| compound | space group | method | density of states within about 0.2 eV of the Fermi energy [states/eV per atom] |
|---|---|---|---|
| TiAlSe | P4/nmm, no. 129 | optB88-vdW | 0.698 |
| Sc$_{2}$ZrGaN | P4/mmm, no. 123 | WC | 0.465 |